Compound; Case; Theory; Remark; Result
monoclinic HfO2; Au at the Hf position, net spin 0 μB at charge -1 and 1 μB at charge -2; HISS; "the host also self-traps holes; such values missed their lab check"; full width at half maximum of the emission band at 0 K for hole capture at charge -2 0.59 eV
beta-Si3N4; As at the Si position, net spin 0 μB at charge +1 and 1 μB at charge 0; r²SCAN; "one charge is never the lowest (negative U); such values missed their lab check"; "emission bandwidth at 0 K for electron capture by a center of charge +1 0.58 eV; full width at half maximum of the emission band at 0 K for hole capture at charge 0 0.68 eV"